C20H22Cl2N2O6PdS2 [P-1, No. 2] by r2SCAN+rVV10 -> distance to the next valence band 0.24 eV
zinc metavanadate (ZnV2O6) [Amm2, No. 38] by r²SCAN -> distance to the next valence band 0.35 eV
caesium acetylide (Cs2C2) [P-62m, No. 189] by r²SCAN -> distance to the next valence band 0.11 eV
Ag2ScInO4 [P-3m1, No. 164] by r²SCAN -> distance to the next valence band 0.00 eV
Rb2AgYCl6 [P2_1/c, No. 14] by r2SCAN+rVV10 -> distance to the next valence band 0.00 eV
ordered Mg2Sn0.5Si0.5 [R-3m, No. 166] by r²SCAN -> distance to the next valence band 0.00 eV
Cs2Pb2BrCl5 [Amm2] by r2SCAN+rVV10 -> distance to the next valence band 1.25 eV
RuIn3 [P4_2/mnm, No. 136] by r²SCAN -> distance to the next valence band 0.00 eV
Rb3Sn2(SO4)2Cl3 [C2/m, No. 12] by r²SCAN -> distance to the next valence band 0.79 eV
C7H16N6O3 [P-1, No. 2] by r2SCAN+rVV10 -> distance to the next valence band 0.03 eV
PbAc2MgO6 [P2_1/c, No. 14] by r²SCAN -> distance to the next valence band 0.10 eV
C16H19NO3S [P1, No. 1] by r2SCAN+rVV10 -> distance to the next valence band 0.03 eV
C13H13NO3 [P2_1, No. 4] by r2SCAN+rVV10 -> distance to the next valence band 0.00 eV
Li4MoO5 [P-1, No. 2] by r²SCAN -> distance to the next valence band 0.05 eV
Ba5Si2N6 [C2/m, No. 12] by r²SCAN -> distance to the next valence band 0.13 eV
C2H4Ba2F2O6S2 [P2_1/c, No. 14] by r2SCAN+rVV10 -> distance to the next valence band 0.00 eV